{"compound": "In₄SnTe₅(110) slab", "space_group": "I4/mmm, no. 139", "system": "slab thickness = 12.4 Å", "method": "mBEEF", "remark": "doubtful: it includes the strain energy of another functional's geometry", "surface formation energy [J/m2]": 0.1}
{"compound": "CaPbF₆", "space_group": "Fm3̄m, no. 225", "system": "indium on the lead site, 1/4 substitution", "method": "r2SCAN+rVV10", "substitutional energy [eV]": 0.8}